Calculated properties

Compound & System & Functional & Remark & Apparent activation energy (TS relative to the separated reactants) [eV] & Reverse activation barrier measured from the adsorbed final state [eV] \\
\hline
otherwise clean AlN(10$\bar{1}$0) surface & reaction Mg(C5H5)2(g) + NH2* → NH(MgC5H5)* + C5H6(g) (exchange with a surface group; the two bonds swap partners) at a surface Al atom, a neighbouring N bears H, 1.23 nm² cell & HSE06-D3(BJ)//r2SCAN+rVV10 & not checked against measurements; a higher saddle may lie on the way; a lower path may exist; crowded by its periodic images & -0.72 & 0.14 \\